Simulation summary

At the PBE0-D3(BJ) on r2SCAN+rVV10 geometries level, the reaction In-O + NH3 → In-NH2 + H-O of one molecule with one In-O bond in amorphous phase of InGaZnO4 (for one 2.14 Å In–O linkage taken as typical, its attacked In having 6 bonds to O and its outgoing O having 1 to Ga and 2 to In, at 120° and 131° to the linkage) (remark: barely checked against measurements; a learned potential made the glass; other bonds change too; probably about 0.2 eV too low, to judge by coupled cluster on molecules; the search is unsure in glasses with a metal) shows a transition state energy ETS (referenced to the free gas and pristine glass) of 2.05 eV and an activation energy relative to the molecule's lowest-energy state next to the bond of 0.37 eV.
At the rev-vdW-DF2 on r2SCAN+rVV10 geometries level, the reaction Si-O + H2 → Si-H + H-O of one molecule with one Si-O bond in a-SiO2 with a low mass density (for one representative 1.61 Å Si–O bond, attacked Si coordinated by 4 O, leaving O by 2 Si, Si–O–Si angle 146°) (remark: barely checked against measurements; the glass is a bond-switching model; probably about 0.2 eV too low, to judge by coupled cluster on molecules; the attacked bond doesn't fully break) shows a transition state energy ETS (referenced to the free gas and pristine glass) of 2.52 eV and an activation energy relative to the molecule's lowest-energy state next to the bond of 2.61 eV.
At the rev-vdW-DF2//r2SCAN+rVV10 level, the reaction O-Ga(NMe2)2* + H2O → O-Ga(NMe2)(OH)* + HNMe2 (co-reactant's ligand exchange; following O-H* + Ga(NMe2)3 → O-Ga(NMe2)2* + HNMe2; the grafted Ga is bonded to one O and one OH of the surface) on hydroxylated rutile SnO2(110), with 4.7 terminal OH and 4.7 bridging OH per nm² (1.29 nm² cell) (remark: r2SCAN+rVV10 missed its lab check on barriers; a barrierless path may exist; other bonds change too; sensitive to the slab's thickness; the reference surface relaxed to a lower form; the starting surface has a lower form; the surface rearranged as it relaxed) shows an apparent activation energy (TS relative to the separated reactants) of 0.16 eV.
At the PBE0-D3(BJ) on r2SCAN+rVV10 geometries level, the reaction Si-C + H2S → Si-SH + H-C of one molecule with one Si-C bond in amorphous SiOCN with 11% H (modelled as Si40O40N18C10H14) (at one 2.03 Å bond picked for a low transition state, with the attacked Si bonded to 1 O, 1 N and 2 C, and the leaving C to 4 Si at angles of 99°, 115° and 116° to the bond) (remark: barely checked against measurements; the glass is a bond-switching model; probably about 0.2 eV too low, to judge by coupled cluster on molecules; the highest of 2 saddles) shows a transition state energy ETS (referenced to the free gas and pristine glass) of 1.40 eV and an activation energy relative to the molecule's lowest-energy state next to the bond of 2.03 eV.